Simulation summary

Calculations on SiGe₅ [Imm2] with rSCAN yield a formation enthalpy of 0.01 eV per atom.

With DFT (PBEsol), we obtain for Cu₃Sn [P6₃/mmc] (biaxial ε∥ = -1%, (0001) plane) (remark: doubtful) a DOS within ~0.2 eV of EF of 0.290 states/eV per atom and a strain energy of 1.790 meV/atom.

Calculations on Ba3SrCu4Sb4 [C2/m] with HSE06 hybrid DFT yield a V/N of 28.7 A^3/atom.

With DFT (PBEsol), we obtain for Cd₄SnSiO₈ [P2/m] (remark: doubtful: the cell and its end members may not have kept one structure) an energy of mixing ΔE_mix (reference states: Cd₂SnO₄ and Cd₂SiO₄, both in space group Pbam) of 23.41 meV/atom.

Calculations on LaRuP [P4/nmm] with DFT (PBEsol) yield a DOS within ~0.2 eV of EF of 0.228 states/eV per atom, a Hill shear modulus of 43.21 GPa, a Hill Young's modulus EH of 102.6 GPa, a stiffness matrix element C11 of 204.6 GPa, a stiffness matrix element C12 of 85.72 GPa and a stiffness matrix element C13 of 30.89 GPa.

Calculations on Sc3Zn4Si2 [P-62m] with HSE06 hybrid DFT yield a DOS within ~0.2 eV of EF of 0.284 states/eV per atom.

With DD-r²SCANH, we obtain for Ba2LuAsO6 [Fm-3m] a calculated Eg of 5.83 eV.

Calculations on Cd5HgSe4Te2 [P3m1] with MACE-MPA-0+D3(BJ) (machine-learned potential) yield a lowest Γ-point phonon frequency excluding acoustic modes (imaginary reported as negative) of 16.38 cm-1.

With r2SCAN meta-GGA, we obtain for ordered BaSe₀.₂₅Te₀.₇₅ [Pmmm] (6 GPa) a V/N of 36.8 A^3/atom.

With HSE06 hybrid DFT, we obtain for magnesium fluorosilicate (MgSiF₆) [Fm3̄m] a formation enthalpy of -3.50 eV per atom.

Calculations on Zn₂SnSiAs₄ [I4̄2m] (biaxial ε∥ = -0.8%, (001) plane) with HSE06 hybrid DFT yield an ε⊥ (normal to the (001) plane) of 0.738 %.

With PBEsol+D3(BJ), we obtain for Cd2Hg2Se3Te [Pm] a V/N of 28.9 A^3/atom.